ZrTi3Co4Sb4 (space group P-43m) by LAK (remark: doubtful: it includes the strain energy of another functional's geometry) -> mixing enthalpy with respect to F-43m TiCoSb and F-43m ZrCoSb 15.93 meV/atom